According to DFT (PBEsol), FeCo2Pt [#119] has a C12 of 196.9 GPa, a C13 of 187.9 GPa, a C33 of 340.9 GPa, a C44 of 137.4 GPa, a largest local magnetic moment (spin contribution) of 2.736 μB and a VRH Poisson's ratio of 0.305.

At the DFT (PBEsol) level, CrMn2Ni [Fm-3m] (remark: doubtful) shows a C12 of 170.8 GPa, a C44 of 121.1 GPa, a largest local magnetic moment (spin contribution) of 2.388 μB and a VRH Poisson's ratio of 0.362.

According to DFT (PBEsol), FePtNi2 [#139] has a C12 of 199.4 GPa, a C13 of 188.1 GPa, a C33 of 317.9 GPa, a C44 of 131.2 GPa, a largest local magnetic moment (spin contribution) of 2.952 μB and a VRH Poisson's ratio of 0.319.

At the DFT (PBEsol) level, MnFeNi2 [#160] (remark: doubtful) shows a C12 of 142.5 GPa, a C13 of 79.86 GPa, a C33 of 452.1 GPa, a C44 of 103.2 GPa, a largest local magnetic moment (spin contribution) of 1.071 μB and a VRH Poisson's ratio of 0.258.

According to DFT (PBEsol), CoNi3 [#166] has a C12 of 158.5 GPa, a C13 of 123.3 GPa, a C33 of 450.3 GPa, a C44 of 98.19 GPa, a largest local magnetic moment (spin contribution) of 1.688 μB and a VRH Poisson's ratio of 0.288. Measurements on CoNi3 (Fm-3m) find an ordered moment of 1.9 μB (for Co, neutron diffraction).

According to DFT (PBEsol), Fe2Al [#139] (remark: doubtful: it relaxed to a cell whose proportions differ from the given one's by over 8%) has a C12 of 84.70 GPa, a C13 of 144.9 GPa, a C33 of 253.0 GPa, a C44 of 125.9 GPa, a largest local magnetic moment (spin contribution) of 1.843 μB and a VRH Poisson's ratio of 0.266.

According to DFT (PBEsol), MnRuIrGe [#216] has a C12 of 207.3 GPa, a C44 of 123.0 GPa, a largest local magnetic moment (spin contribution) of 3.367 μB, a VRH Poisson's ratio of 0.328, a longitudinal sound velocity v_l (polycrystalline) of 5.451 km/s and a transverse wave speed c_T in a polycrystalline solid of 2.759 km/s.

At the DFT (PBEsol) level, CrMn2Ga [P4/mmm] (remark: doubtful) shows a C12 of 149.1 GPa, a C13 of 183.6 GPa, a C33 of 309.1 GPa, a C44 of 102.8 GPa, a largest local magnetic moment (spin contribution) of 0.654 μB and a VRH Poisson's ratio of 0.313.

According to DFT (PBEsol), TiCrIrZn [F-43m] has a C12 of 158.9 GPa, a C44 of 132.1 GPa, a largest local magnetic moment (spin contribution) of 2.822 μB, a VRH Poisson's ratio of 0.295, a longitudinal sound velocity v_l (polycrystalline) of 5.439 km/s and a transverse wave speed c_T in a polycrystalline solid of 2.932 km/s.

According to DFT (PBEsol), TaRuCoGa [F-43m] has a C12 of 214.5 GPa, a C44 of 112.4 GPa, a largest local magnetic moment (spin contribution) of 0.807 μB, a VRH Poisson's ratio of 0.363, a longitudinal sound velocity v_l (polycrystalline) of 5.179 km/s and a transverse wave speed c_T in a polycrystalline solid of 2.398 km/s.

According to DFT (PBEsol), MnNi2Cu [#139] has a C12 of 143.1 GPa, a C13 of 164.0 GPa, a C33 of 238.6 GPa, a C44 of 137.2 GPa, a largest local magnetic moment (spin contribution) of 3.049 μB and a VRH Poisson's ratio of 0.303.

At the DFT (PBEsol) level, Ru2CoAg [P3m1] shows a C12 of 170.1 GPa, a C13 of 120.3 GPa, a C33 of 357.1 GPa, a C44 of 63.44 GPa, a largest local magnetic moment (spin contribution) of 1.465 μB and a VRH Poisson's ratio of 0.309.

According to DFT (PBEsol), RhPt2Zn [I4/mmm] has a C12 of 219.7 GPa, a C13 of 197.8 GPa, a C33 of 322.0 GPa, a C44 of 99.59 GPa, a largest local magnetic moment (spin contribution) of 0.138 μB and a VRH Poisson's ratio of 0.355.

At the DFT (r2SCAN) level, MnPt2Al [P4/mmm] (remark: not the ground state) shows a C12 of 98.60 GPa, a C13 of 148.7 GPa, a C33 of 266.5 GPa, a C44 of 89.85 GPa, a largest local magnetic moment (spin contribution) of 4.232 μB and a VRH Poisson's ratio of 0.312.

At the DFT (PBEsol) level, MnFe2Ni [P3m1] shows a C12 of 196.7 GPa, a C13 of 122.9 GPa, a C33 of 486.4 GPa, a C44 of 127.0 GPa, a largest local magnetic moment (spin contribution) of 1.126 μB and a VRH Poisson's ratio of 0.267.

At the DFT (PBEsol) level, MnCoPtAl [#216] shows a C12 of 172.8 GPa, a C44 of 126.3 GPa, a largest local magnetic moment (spin contribution) of 3.360 μB, a VRH Poisson's ratio of 0.318, a longitudinal sound velocity v_l (polycrystalline) of 5.404 km/s and a transverse wave speed c_T in a polycrystalline solid of 2.791 km/s.